PET-MAD gives the (01-12) surface of CuZn32Se32 (R3m) an adsorption energy of intact CH₄ from a machine-learned potential, with geometries optimized by the same potential of -0.29 eV.
the study of a defect (r2SCAN, against HSE06's band edges) gives an interstitial hydrogen atom in Ga₉As₈N (P1) a defect formation energy (DFE) with E_F at the center of the band gap, under defect-favoring growth conditions of 0.29 eV.
r2SCAN+U gives the Al₃VO₆ (11̄0) surface (P1̄) an ionization potential of 4.93 eV.
DFT-r2SCAN predicts that an interstitial hydrogen atom in Ir₂BeSi (P2₁) has an E_b of one added H atom of -0.75 eV, a relaxation volume of one H interstitial of 3.8 Å3 and a change in the cell's net magnetic moment due to a single hydrogen interstitial of 0.00 μB.
DFT-r2SCAN predicts that Cs₃Ga₁₃As₁₀ (P4₂/mmc) has a crystal density of 5.38 g/cm^3, a signed distance to the hull of all other phases (positive above) of 36 meV per atom and a cohesive energy of 3.01 eV atom⁻¹.
r2SCAN+U predicts that the KNiBO₃ (100) surface (P2₁3) has an ionization potential of 5.36 eV.
DFT-r2SCAN gives KP4N7 (Pnma) a G-modulus of 90 GPa and a Young's modulus of 219 GPa.
r2SCAN+rVV10 predicts that Ca₂ThN₂ (R3̄m) has a weighted surface energy γ̄ (Wulff shape) of 0.83 J/m², a flatness of the minimum-surface-energy crystal shape of 1.22, an elongation of the Wulff shape of 1 and a formation energy at a particle size of 5 nm of -1.149 eV atom⁻¹.
Experiment gives YbMo6S8 (R-3) an ordered moment of 1.7 μB (Chevrel phase, for Yb, on Yb3+ ions only, about half of the Yb, Mössbauer spectroscopy). DFT-r2SCAN gives YbMo6S8 (R-3) (remark: the magnetic order is undecided) a maximum on-site magnetic moment of 0.36 μB, a μ_0M_s of 0.02 T, a magnitude of the spin polarisation P at the Fermi energy of 42 % and a magnetic energy difference ΔE = E_other − E_FM (lowest-energy other order) of 1 meV per magnetic atom.
DFT-r2SCAN gives WPtAg (I4mm) a volume of 16.0 Å^3/atom.
r2SCAN+U+rVV10 predicts that CuCr2O7 (C2/c) has a magnetization M of 0.10 μ_B/atom.
r2SCAN+U+rVV10 gives FeAsO₄ (P1̄) a theoretical lowest direct bandgap of 2.95 eV.
DFT-r2SCAN predicts that Sc₆Ni₁₃Pt₃Si₇ (R3m) has a bulk modulus B of 180 GPa.
DFT-r2SCAN predicts that the Zr₇N₉ (101) surface (C2/m) has an E_surf of 2.00 J/m².
r2SCAN+rVV10 predicts that the ordered Ba₀.₇₅Sr₀.₂₅Ag₂SiS₄ (110) surface (F222) has an E_surf of 0.77 J/m².
DFT-HSE06 gives LaYO2F2 (R3m) a volume of 14.5 Å^3/atom.
DFT-r2SCAN predicts that Ba₃Sr₂Sc₄NbO₁₃ (P4/mmm) has a crystal density of 5.29 g/cm^3, a signed distance to the hull of all other phases (positive above) of 47 meV per atom, a cohesive energy of 6.38 eV atom⁻¹ and a N(E_F) of 0.06 per eV per atom.
DFT-r2SCAN gives Ti₁₇Ir₁₈Sn (P4/mmm) a formation energy per atom of -0.91 eV atom⁻¹.
r2SCAN+rVV10 predicts that Rb₂SrB₃CN₂ (P1) has a formation energy per atom of -0.71 eV atom⁻¹.
r2SCAN+rVV10 predicts that TlRhTe₂ (R3̄m) has a volume of 26.3 Å^3/atom.
DFT-r2SCAN predicts that the MgUHf₂₂O₂₄N₁₆ (101̄) surface (Pm) (remark: may be polar) has an E_surf of 1.36 J/m².
DFT-r2SCAN predicts that the Li₂BaMgTe₃ (131̄) surface (C2/m) has an ionization potential of 4.81 eV.
DFT-r2SCAN predicts that SrSc₂AsS₂ (P3̄m1) has a surface energy for the energetically favored orientation and termination of 0.58 J/m² and a work function of the most stable termination of the lowest-energy surface of 2.55 eV.
DFT-r2SCAN gives Sc6Nb21C26 (Fm-3m) a magnetization M of 0.00 μ_B/atom.